Computed values

compound & symmetry & case & functional & remark & ΔE_f [eV atom⁻¹] & experiment \\
\hline
tetragonal intermetallic MoAu₃ & I4/mmm, tetragonal & - & r²SCAN & doubtful & 0.32 & - \\
rhombohedral intermetallic Hf₂Au₂InGa & R3m, rhombohedral & 1 + 1 superlattice & WC & - & -0.49 & - \\
monoclinic TiZrHf₂C₂Si₂ & Pm, monoclinic & 1 + 1 superlattice & SevenNet-l3i5 (machine-learned potential) & - & -0.86 & - \\
monoclinic Zr₄TeSSe₆ & Pm, monoclinic & - & revTPSS & doubtful: it includes the strain energy of another functional's geometry & -1.36 & - \\
orthorhombic palladium platinum selenide (PdPtSe₄) & Pca2₁, orthorhombic & 2 + 2 superlattice & GGA-PBEsol & - & -0.27 & - \\
tetragonal SnCdCuAgSe₄ & I4̄, tetragonal & - & r²SCAN & - & -0.42 & - \\
orthorhombic hafnium tantalum niobium silicide (Hf₂TaNbSi₂) & Pma2, orthorhombic & 2 + 2 superlattice & r2SCAN+SOC & doubtful: it includes the strain energy of another functional's geometry & -0.71 & - \\
rhombohedral molybdenum carbide (Mo₄C₃) & R3̄m, rhombohedral & - & r2SCAN+SOC & doubtful: it includes the strain energy of another functional's geometry & 0.00 & - \\
VCoSi & P63/mmc & - & HSE & doubtful: it includes the strain energy of another functional's geometry & -0.32 & - \\
monoclinic niobium phosphide (NbP₂) & C2/m, monoclinic & - & r²SCAN & - & -0.77 & - \\
monoclinic intermetallic Hf₂CuPd & P2₁/m, monoclinic & 2 + 2 superlattice & r²SCAN & - & -0.42 & - \\
Ti2In & Cmcm & - & DFT-LDA & doubtful: it includes the strain energy of another functional's geometry & -0.18 & - \\
LiIr2Si & Fm-3m & - & r²SCAN & - & -0.74 & - \\
tetragonal silver scandium sulfide (AgScS₂) & I4̄2d, tetragonal & - & SCAN & doubtful: it includes the strain energy of another functional's geometry & -1.32 & - \\
trigonal Cd₅ZnSe₂Te₄ & P3m1, trigonal & - & SCAN+rVV10 & doubtful: it includes the strain energy of another functional's geometry & -0.50 & - \\
monoclinic ordered Ba₀.₅Sr₀.₅O₄ & P2/m, monoclinic & 1 + 1 superlattice & DFT-LDA & doubtful: it includes the strain energy of another functional's geometry & -1.37 & - \\
tetragonal intermetallic Ti₈VMo & P4/n, tetragonal & 2 + 2 superlattice & r²SCAN & - & 0.03 & - \\
hexagonal intermetallic TiMgGa & P6₃/mmc, hexagonal & - & r²SCAN & - & -0.22 & - \\
tetragonal SnGeSi₂C₂ & I4̄m2, tetragonal & 1 + 1 superlattice & DFT-LDA & doubtful: it includes the strain energy of another functional's geometry & 0.43 & - \\
monoclinic strontium carbide (SrC₂) & C2/m, monoclinic & - & DFT-LDA & - & 0.12 & SrC2 (I4/mmm): formation enthalpy = -0.259 eV/atom (298 K) \\
D03 GaFe₃ & Fm3̄m, cubic & - & PET-OMat-S (machine-learned potential) & - & -0.08 & - \\
monoclinic zinc cadmium tantalum nitride (ZnCdTaN₃) & Cm, monoclinic & 1 + 1 superlattice & DFT-LDA & doubtful: it includes the strain energy of another functional's geometry & -0.80 & - \\
monoclinic intermetallic ZnRuPt₃ & P2/m, monoclinic & 1 + 1 superlattice & SevenNet-0 (machine-learned potential) & - & -0.07 & - \\
rhombohedral zinc cadmium gallium oxide (ZnCdGa₂O₅) & R3m, rhombohedral & 1 + 1 superlattice & r²SCAN & - & -1.71 & - \\
LaCuHgAu & Amm2 & 1 + 1 superlattice & WC & doubtful: it includes the strain energy of another functional's geometry & -0.39 & - \\
monoclinic lanthanum palladium platinum germanide (La₂PdPtGe₄) & C2/m, monoclinic & 2 + 2 superlattice & GGA-PBEsol & - & -0.93 & - \\
orthorhombic titanium nickel germanide (TiNiGe) & Pnma, orthorhombic & - & GGA-PBEsol & - & -0.75 & - \\
monoclinic intermetallic Mg₂ZnAl₂ & P2/m, monoclinic & - & HSE & doubtful & 0.01 & - \\
trigonal Ru₃AsP & P3m1, trigonal & 3 + 3 superlattice & GGA-PBEsol & - & -0.29 & - \\
tetragonal intermetallic Nb₂CrIr & P4/mmm, tetragonal & - & r²SCAN & - & -0.21 & - \\
Cr2FeAl & Immm & - & SOGGA & doubtful: it includes the strain energy of another functional's geometry & -0.15 & - \\
NbMoNi6 & P-6m2 & 1 + 1 superlattice & SevenNet-l3i5 (machine-learned potential) & - & -0.19 & - \\